First-principles data

| compound | space group | method | result |
|---|---|---|---|
| V2Cu2C | R-3m | PET-OMat-S (machine-learned potential) | modulus of rigidity (Hill average) 76.81 GPa; Hill-averaged Young's modulus 197.6 GPa; C11 270.2 GPa; C12 88.11 GPa; C13 103.3 GPa; C33 258.4 GPa |
| NdPdGa6 | P4/mmm | SevenNet-l3i5 (machine-learned potential) | modulus of rigidity (Hill average) 10.30 GPa; Hill-averaged Young's modulus 29.57 GPa; C11 92.02 GPa; C12 63.70 GPa; C13 69.51 GPa; C33 88.57 GPa |
| C11b Al<sub>2</sub>Fe | - | PET-OMAD-S (machine-learned potential) | modulus of rigidity (Hill average) 94.25 GPa; Hill-averaged Young's modulus 233.1 GPa; C11 227.2 GPa; C12 122.6 GPa; C13 106.2 GPa; C33 206.4 GPa |
| NbRhSn | F-43m | DFT-PBEsol | modulus of rigidity (Hill average) 69.32 GPa; Hill-averaged Young's modulus 183.5 GPa; C11 261.2 GPa; C12 129.9 GPa; C44 71.86 GPa |